Computed values

* AlMnSi (space group P4/nmm): DFT (r2SCAN) ρ 4.37 g/cm3, decomposition energy ΔE_d (compound minus competing phases) 40 meV/atom, cohesive energy 4.11 eV/atom, total DOS at the Fermi energy 0.30 per eV per atom
* Ir5Ta4As5 (space group I-4), (121) surface: DFT (PBEsol) (remark: may be polar) surface energy γ 1.9 J m-2
* Zr2Mn3Si (space group P63/mmc): DFT (PBEsol) cell volume per atom 14 Å^3/atom
* CrVZr2As2 (space group Immm): DFT (r2SCAN) formation energy per atom -0.9 eV/atom
* In2NiSb3 (space group P2): r²SCAN+rVV10 net magnetic moment μ 0.0 μB per atom
* Ir4Co5Mg3K3O24 (space group P312): r²SCAN+rVV10 formation energy per atom -1.4 eV/atom
* Sc3SrAs3 (space group Pnma): DFT (r2SCAN) ρ 4.32 g/cm3, decomposition energy ΔE_d (compound minus competing phases) 188 meV/atom, cohesive energy 4.44 eV/atom, total DOS at the Fermi energy 0.42 per eV per atom
* GaGeSi2N5 (space group P21/c): DFT (r2SCAN) net magnetic moment μ 0.0 μB per atom
* ZrErSbO5 (space group P2/c): DFT (r2SCAN) formation energy per atom -3.0 eV/atom
* Ta2O3 (space group R-3): DFT (r2SCAN) net magnetic moment μ 0.0 μB per atom
* AlInZn2S5 (space group P31m): optB86b-vdW computed direct gap E_g^dir 1.52 eV
* GaGe2As (space group R3m): DFT (r2SCAN) net magnetic moment μ 0.0 μB per atom
* Nb3WC4 (space group Pmmn): DFT (PBEsol) net magnetic moment μ 0.0 μB per atom
* Sr3As4O12I2 (space group R-3): r²SCAN+rVV10 ρ 4.64 g/cm3, cohesive energy 4.61 eV/atom
* HgSnAs2 (space group I-42d): r²SCAN+rVV10 cell volume per atom 28 Å^3/atom
* V2CuLiO6 (space group P-1): r²SCAN+U ρ 3.94 g/cm3
* AsF (space group P-1): r²SCAN+rVV10 formation energy per atom -1.5 eV/atom
* La4O5 (space group P-3m1): DFT (r2SCAN) formation energy per atom -3.4 eV/atom
* BiCu8 (space group P21/c): DFT (r2SCAN) cell volume per atom 14 Å^3/atom
* InFeBaO4 (space group Pc): r²SCAN+U maximum atomic magnetic moment μ_max 3.70 Bohr magnetons, J_s 0.00 T, min(E_non-FM) − E_FM -88.3 meV per magnetic atom
* NbMgYCaO6 (space group P21): DFT (r2SCAN) net magnetic moment μ 0.0 μB per atom
* ZrFe5Ge (space group P63/mmc): DFT (r2SCAN) cell volume per atom 14 Å^3/atom
* CoMg (space group Fd-3m): DFT (r2SCAN) formation energy per atom 0.0 eV/atom
* TiGe (space group Cmcm), no spin: DFT (r2SCAN) computed electronic band gap 0.0 eV
* lithium iodide (space group P63mc), (10-10) surface: DFT (r2SCAN) valence band maximum below the vacuum level 6.8 eV; vs experiment: LiI (Fm-3m): ionisation energy = 7.3 eV (photoemission threshold)
* Sc4B3Bi (space group C2/m): DFT (r2SCAN) computed electronic band gap 0.0 eV
* Cu2OF2 (space group Fddd): r²SCAN+rVV10 net magnetic moment μ 0.0 μB per atom
* NbV5In2 (space group P-4m2): DFT (r2SCAN) formation energy per atom 0.0 eV/atom
* Mn3MoSm2Ge4 (space group P-4m2), (102) surface: DFT (r2SCAN) surface energy γ 1.4 J m-2
* CoBiSrSbO6 (space group R3): r²SCAN+U cell volume per atom 13 Å^3/atom
* BeMgTe2 (space group I-42d): hybrid DFT (HSE06) computed electronic band gap 2.9 eV
* Tb2Ti2O7 (space group C2/m): B3LYP cell volume per atom 15 Å^3/atom